alpha-zirconium tetrafluoride
functional: r2SCAN meta-GGA
strongest infrared line: 468 cm-1
strongest infrared line's intensity: 402 km/mol
total infrared intensity: 2442 km/mol
highest polar longitudinal frequency: 644 cm-1